{"compound": "anticotunnite Mg2Si", "method": "optB86b-vdW", "density of states within about 0.4 eV of the Fermi level [states/eV per atom]": 0.214}
{"compound": "RuIn3", "space_group": "Pnma", "system": "(100) surface, 10.9 Å film", "method": "r2SCAN", "density of states within about 0.2 eV of the Fermi level [states/eV per atom]": 0.497}
{"compound": "SnGeBi2Te5", "space_group": "R3m", "system": "neutral Bi vacancy (site 2 of 2), 36-atom cell", "method": "HSE06", "theoretical widest gap near the Fermi level [eV]": 0.561, "theoretical gap between filled and empty levels [eV]": 0.000}
{"compound": "skippenite (Bi2Se2Te)", "space_group": "R-3m", "system": "carbon substituting for selenium (CSe), substituted fraction x = 1/14", "method": "r2SCAN+D3(BJ)-ATM", "remark": "doubtful: it includes the strain energy of another functional's geometry", "substitution energy [eV]": 5.57}
{"compound": "monoclinic SrLaAgSe3", "space_group": "P21/m", "method": "r2SCAN", "theoretical smallest direct gap [eV]": 1.552}
{"compound": "ceria (CeO2)", "system": "praseodymium substituting for cerium (PrCe), substituted fraction x = 1/16", "method": "PBEsol", "substitution energy [eV]": 0.66}
{"compound": "Ba2P", "space_group": "Fd-3m", "method": "PBEsol", "longitudinal speed of sound in a polycrystal [km/s]": 2.600, "transverse speed of sound in a polycrystal [km/s]": 1.394, "elastic Debye temperature [K]": 128.5}
{"compound": "Ti2V2Mn", "space_group": "I4/mmm", "method": "PBEsol", "formation energy [eV per atom]": -0.10}